formula; method; valence offset (film less substrate) [eV]; conduction offset (film less substrate) [eV]
monoclinic ScTaO4(010)/rhombohedral RhF3(01-12) interface; r2SCAN+rVV10 with HSE06 band edges; 0.0593; 2.65
monoclinic In2Ge2O7(110)/rhombohedral NaYS2(0001) interface; r2SCAN+rVV10 with HSE06 band edges; -3.04; -2.35